{"compound": "AlN(0001) with 75% OH and 25% H2O on the top-layer Al sites", "system": "surface O atom (bonded to 2 H and Al; donating an H bond to Cl, donating an H bond to O; level with the adsorbate-free surface's top heavy atom) beside intact adsorbed SiCl4, at a coverage of 1.00/nm²", "method": "r²SCAN+rVV10", "remark": "the slab has an unscreened polarization field; the surface is metastable, as it has a lower form; partly dissociated, with a bond stretched by over 18%; a bond of the surface opens", "shortest O–H bond [Å]": 1.00, "longest O-H bond distance [Å]": 1.03, "O–Al bond length [Å]": 1.81, "hydrogen-bond distance from the donated H to the Cl acceptor [Å]": 1.89, "hydrogen-bond distance from the donated H to the O acceptor [Å]": 1.52}